[B2GP-PLYP-D3(BJ)//ωB97X-D3(BJ)] reaction GeClBr2(g) + e⁻ → GeBr2(g) + Cl⁻(g) (remark: not checked against measurements): reaction threshold energy from thermochemistry at 0 K = -1.50 eV
[scalar-relativistic Hartree-Fock] single gas-phase pair of neutral Rb and W atoms, lowest-lying state found, central collision (b = 0), energy in the centre-of-mass frame (remark: not checked against measurements): r_min at 300 eV = 0.943 Å, r_min at 1000 eV = 0.692 Å, r_min at 3000 eV = 0.510 Å
[optB88-vdW//rev-vdW-DF2] CH3CCH2* + O* → CH3CCH* + OH* step on the (110) surface of Mo (remark: the same calculation in rev-vdW-DF2 missed its lab check; a lower path, on which other bonds change too, may exist): ETS − EIS, with the reactants adsorbed separately as the initial state = 1.32 eV
[LC-ωPBE-D3(BJ)/SMD//B3LYP-D4] aqueous cleavage of the Si-O bond of Si(OH)3-OB(OH)3⁻ (a cluster model of borosilicate glass) by water, microsolvated by 3 additional waters, in pure water, associative channel (remark: this method missed its lab check; in ωB97M-V/SMD it lies below a neighboring minimum, so is no barrier from that side): ΔG‡(TS1) vs. separated reactants (Si–O formation + H transfer, 25 °C) = 67.7 kJ mol⁻¹
[r²SCAN+rVV10 on rescaled rev-vdW-DF2 geometries] single W_Al defect in the first atomic layer of NiAl(110) (Al/Ni termination) (remark: the same calculation in rev-vdW-DF2 missed its lab check on pure metals): W_Al defect formation energy with chemical potentials from solid W and solid Al = 2.83 eV, solute segregation energy (zero at the corresponding site 4.2 Å deep, negative where this site is more stable) = 0.24 eV
[DD-r²SCAN] MgO (space group Fm-3m), P on O's site, net spin 0 μB at charge +3 and 1 μB at charge +2 (remark: it has rearranged away from the named sites; a lower electronic state was found; one charge is never the lowest (negative U); such values missed their lab check): Eem^vert (e⁻ capture, initial q = +3) = 1.95 eV, vertical photoionisation energy for electron release from charge state +2 = 8.40 eV, vertical optical emission energy, defect to valence band, charge +2 before capture = 0.22 eV, vertical absorption energy for exciting a valence band electron to the defect at charge +3 = 6.67 eV
[HSE06 on r²SCAN geometries] amorphous In-Ga-Zn-O (In:Ga:Zn = 4:1:1), O atom (neighbours Ga at 1.80 Å (which has 4 O), Ga at 1.92 Å (5 O), In at 2.11 Å (5 O); 3.92 Å from the defect) at interstitial H (charge -1; as H on metal; nearest metals In at 1.8 Å, Zn at 2.1 Å, In at 2.6 Å, Zn at 2.8 Å and In at 3.0 Å) (remark: such values missed their lab check; a learned potential made the glass; usually not the lowest form at this charge; the sign means little, as η is near 1): electric quadrupole coupling constant C_Q of the O-17 nucleus = 5.03 MHz, EFG tensor asymmetry = 0.91
[ωB97M-V//PBE0-D3(BJ)] gas-phase reaction BBr3 + H2S → BBr2(SH) + HBr (remark: not checked against measurements): heat of reaction at 298 K (ΔH, negative if exothermic) = -6.6 kJ mol⁻¹, reaction Gibbs free energy at 298 K and 1 bar = -7 kJ mol⁻¹, reaction Gibbs free energy at 500 K and 1 bar = -8 kJ mol⁻¹, reaction Gibbs free energy at 700 K and 1 bar = -9 kJ mol⁻¹
[r²SCAN+rVV10//rev-vdW-DF2] dissociation of adsorbed SiN into adsorbed N and Si on Ir(211) (remark: the same calculation in rev-vdW-DF2 missed its lab check): activation energy from the adsorbed reactant = 0.92 eV
[harmonic transition-state theory on optB88-vdW//rev-vdW-DF2] SiO* → O* + Si* on Al/Co-terminated CoAl(110) (remark: the same calculation in rev-vdW-DF2 missed its lab check on barriers): log₁₀ of the forward rate constant kf (s⁻¹) at 200 °C = 9.1, log₁₀ of the forward rate constant kf (s⁻¹) at 300 °C = 9.7, log₁₀ of the forward rate constant kf (s⁻¹) at 400 °C = 10.2, 300 °C reverse rate constant per site at unit coverages, log10(k/s⁻¹) = 9.3, log10 of the reaction probability per gas-surface collision at 300 °C = 0.0
[r²SCAN-D4/SMD//B3LYP-D4 with no outer waters] aqueous conversion of [Ta(C6H5O)(OH)4(H2O)] (octahedral, singlet, ligand bound by 1 phenolic O) to [Ta(C6H5O)(OH)4] (trigonal bipyramidal, singlet, ligand bound by 1 phenolic O), balanced by liquid water; ligand, in any protonation state: phenolate (remark: not checked against measurements): standard Gibbs free energy change at 25 °C = 18.9 kJ mol⁻¹
[r²SCAN-D4//ωB97X-D3(BJ)] gas-phase dissociative electron attachment e⁻ + SnMe2(OMe) → SnMe(OMe)⁻ + CH3 (remark: not checked against measurements): reaction threshold energy from thermochemistry at 0 K = 0.41 eV
[PBEsol on r²SCAN geometries] H-passivated Si(100)-2×1 (one H on every dimer atom) after an uptake of 1.7 HF/nm², recoil ejection of SiF2 from the surface, SiF2 with 2 Si-Si bonds to the surface given a translational kick straight out along the normal, its Si starting 1.38 Å under the highest atom, in a 1.18 nm² cell at 0 K (remark: the same calculation in r2SCAN missed its lab check on differences between elements' cohesive energies): unrelaxed binding energy of SiF2 (cost of removal as a neutral unit, all atoms fixed) = 3.50 eV
[optB88-vdW//r²SCAN+rVV10] bare Ru(0001) surface, reaction Ru(chd)(CO)3 → C9H7O3Ru* + H* (by C-H scission; Ru(chd)(CO)3 = tricarbonyl(1,3-cyclohexadiene)ruthenium) at a full inhibitor layer of (dimethylamino)trimethylsilane (bound by SiMe3(NMe2) → SiC5H14N* + ½ H2; 1.9 per nm²), surface cell area 1.57 nm² (remark: not checked against measurements; the inhibitors move aside, over an unknown barrier): E(adsorbed products) − E(separated reactants) = -1.89 eV
[one-shot HSE06 on r²SCAN+rVV10 orbitals and geometries] T-phase (P42/nmc) HfO2 (101) film with 5 layers of metal ions and vacuum on both sides, indexing cell 3.6 Å × 3.6 Å × 5.2 Å, H2O uptake of 3 per 45 Å² per side (remark: not checked against measurements; it may have no barrier to the lower form; sensitive to the arrangement of H; only metastable): change in ionization potential relative to the bare film (from the bulk VBM, averaged over both surfaces) = -1.25 eV
[HSE06 on r²SCAN geometries] amorphous Ga-Zn oxide (Ga:Zn = 5:1), O atom (bonded to 2 Ga and 1 Zn at 1.85 to 2.04 Å), defect-free, quenched sample 1 (remark: such values missed their lab check; a learned potential made the glass): electric quadrupole coupling constant C_Q of the O-17 nucleus = 5.27 MHz